Computed values

DFT-r2SCAN run on La₄NiIr₂ (space group #12) finished: real part of the dielectric function at 633 nm = -0.30, imaginary permittivity ε″ at 633 nm = 16
DFT-r2SCAN run on Mg₄Zn₂In₅ (space group #10) finished: real part of the dielectric function at 633 nm = -33, imaginary permittivity ε″ at 633 nm = 15
DFT-r2SCAN run on PtPS (space group #198) finished: real part of the dielectric function at 633 nm = 2.9, imaginary permittivity ε″ at 633 nm = 3.3
DFT-r2SCAN run on ordered Y₂ZnGa₀.₅Al₀.₅ (space group #166) finished: real part of the dielectric function at 633 nm = 4.1, imaginary permittivity ε″ at 633 nm = 26
r2SCAN+rVV10 run on ordered Sn₃AsTe₁.₅S₀.₅ (space group #12) finished: real part of the dielectric function at 633 nm = -16, imaginary permittivity ε″ at 633 nm = 50
r2SCAN+rVV10 run on LaY2Te4 (space group Cmcm) finished: real part of the dielectric function at 633 nm = 7.3, imaginary permittivity ε″ at 633 nm = 1.0
DFT-r2SCAN run on Sc2AuGe (space group P21/m) finished: real part of the dielectric function at 633 nm = 2.0, imaginary permittivity ε″ at 633 nm = 19
DFT-r2SCAN run on Sc₂ZrRu₃ (space group #164) finished: real part of the dielectric function at 633 nm = 7.5, imaginary permittivity ε″ at 633 nm = 17
DFT-r2SCAN run on Ba₂Au₃Ga₄Sn (space group #115) finished: real part of the dielectric function at 633 nm = -5.7, imaginary permittivity ε″ at 633 nm = 19
DFT-r2SCAN run on Zr₄Ni₂N (space group #227) finished: real part of the dielectric function at 633 nm = 4.4, imaginary permittivity ε″ at 633 nm = 17
DFT-r2SCAN run on La₆RuRhIr₂ (space group #146) finished: real part of the dielectric function at 633 nm = 4.9, imaginary permittivity ε″ at 633 nm = 19
DFT-r2SCAN run on LaInGe₂ (space group #105) finished: real part of the dielectric function at 633 nm = 2.1, imaginary permittivity ε″ at 633 nm = 24
DFT-r2SCAN run on half-Heusler MnCoSb (space group #216) finished: real part of the dielectric function at 633 nm = 11, imaginary permittivity ε″ at 633 nm = 17
DFT-r2SCAN run on La2Pd4AsP3 (space group P-4m2) finished: real part of the dielectric function at 633 nm = 2.5, imaginary permittivity ε″ at 633 nm = 11
DFT-r2SCAN run on ZrWMo (space group #74) finished: real part of the dielectric function at 633 nm = 3.9, imaginary permittivity ε″ at 633 nm = 37
r2SCAN+rVV10 run on CsGaSnTe₃ (space group #63) finished: real part of the dielectric function at 633 nm = 13, imaginary permittivity ε″ at 633 nm = 5.2